Computed values

NbPt2Pd6 in C2/m by SCAN+rVV10 (remark: doubtful: it includes the strain energy of another functional's geometry) -> formation energy -0.37 eV per atom
RbNbI₂Cl₄ in P1̄ by DFT-PBEsol -> formation energy -1.31 eV per atom
UMoC₂ in Pnma by r2SCAN+SOC (remark: doubtful: it includes the strain energy of another functional's geometry) -> formation energy -0.47 eV per atom
Zr₂RhNi₆ in C2/m by DFT-r2SCAN -> formation energy -0.42 eV per atom
ordered Mg₀.₂₅Cd₀.₂₅Zn₀.₅Te in P3m1 by DFT-HSE06 -> formation energy -0.70 eV per atom
SrRh₂Ga₂ in I4/mmm by PET-OMat-S (machine-learned potential) -> formation energy -0.68 eV per atom
half-Heusler LiGaSi by DFT-PBEsol -> formation energy -0.16 eV per atom
ordered CaSnSe₀.₅S₁.₅ in I4/mmm by DFT-PBEsol -> formation energy -1.31 eV per atom
HfV₆Sn₆ in P6/mmm by PET-MAD-S 1.6 (machine-learned potential) -> formation energy -0.17 eV per atom
ordered CrSeCl₀.₅I₀.₅ in Pmm2, ultrathin sheet, 1 layer by revTPSS (remark: doubtful: it includes the strain energy of another functional's geometry) -> formation energy -0.69 eV per atom
Sr₂SnS₃ in C2/c by r2SCAN+rVV10 -> formation energy -1.85 eV per atom
Ta₂Ti₂Cu₃ in P3m1 by DFT-HSE06 -> formation energy 0.06 eV per atom